First-principles data

| crystal | space group | functional | result |
|---|---|---|---|
| LaHf2Ni9 | R-3m | r2SCAN | average Bader charge of La 1.33 e; average Bader charge of Hf 1.55 e; average Bader charge of Ni -0.49 e |
| C14H18N2O5Zn | C2/c | r2SCAN+rVV10 | first-order pressure coefficient of the electronic gap -72.8 meV/GPa; calculated ∂E$_g$/∂(ln V) 2.29 eV; calculated direct-gap volume deformation potential a$_V$ 2.29 eV; bulk modulus B 31.5 GPa |
| PtAgTeO$_6$ | C2/c | r2SCAN | magnitude of the Ag spin magnetic moment with spin-orbit coupling 0.37 Bohr magnetons |
| Na5AuP2 | P63/mmc | r2SCAN | electron effective mass for density of states calculations 0.99 m₀; 300 K effective density of conduction-band states N$_C$ 2.5e+19 cm^-3; energy separation between the two lowest conduction bands 0.29 eV; hole mass 1.8 m₀; DOS effective mass m*$_{DOS}$ (holes) 3.3 m₀; effective valence band density of states (300 K) 1.5e+20 cm^-3 |